Calculations on the vacancy–carbon complex (VO–CO) in monoclinic zirconia (P2_1/c, monoclinic) (charge +1, spin 1/2, on the O site with 4 Zr at a mean 2.21 Å and the O site with 3 Zr at a mean 2.09 Å, about C1 symmetry, nucleus: O with 4 Zr at 2.14 to 2.34 Å, 2.67 Å from the atom with the most spin) with r2SCAN on HSE06 geometries (remark: this charge is never the stable one; in a test radical the isotropic part was over 25% off the all-electron value) yield an isotropic ¹⁷O hyperfine coupling a of -30.2 MHz and an axial ¹⁷O hyperfine coupling b (A∥ = a + 2b) of -10.4 MHz. With DD-PBE0 on HSE06 geometries, we obtain for phosphorus at the hafnium position (PHf) in m-hafnium oxide (charge 0, spin 1/2, about C1 symmetry, nucleus: O with 3 Hf at 2.08 to 2.14 Å, 2.8 Å from the atom with the most spin) (remark: this charge is never the stable one) an isotropic ¹⁷O hyperfine coupling a of -25.0 MHz, an axial ¹⁷O hyperfine coupling b (A∥ = a + 2b) of -6.76 MHz, a quadrupole coupling eQVzz/h of ¹⁷O of 0.69 MHz and a net spin on the atom (in its Voronoi cell) of 0.047 electrons. Calculations on a vacancy of Al next to interstitial H in α-Al2O3 (R-3c) (charge -1, spin 1/2, about C1 symmetry, nucleus: O with 3 Al at 1.87 to 1.94 Å, with the most spin) with r2SCAN on HSE06 geometries (remark: in a test radical the isotropic part was over 25% off the all-electron value) yield an isotropic ¹⁷O hyperfine coupling a of -85.7 MHz and an axial ¹⁷O hyperfine coupling b (A∥ = a + 2b) of -106 MHz. Calculations on Re on Si's site in alpha-quartz SiO2 (P3221) (charge -1, spin 2, about C2 symmetry, nucleus: O with 2 Si at 1.62 to 1.63 Å, 4.28 Å from the atom with the most spin, mean of 2 alike) with r2SCAN on HSE06 geometries (remark: the ground state is unsure; in a test radical the isotropic part was over 25% off the all-electron value) yield an isotropic ¹⁷O hyperfine coupling a of -0.93 MHz and an axial ¹⁷O hyperfine coupling b (A∥ = a + 2b) of -0.36 MHz.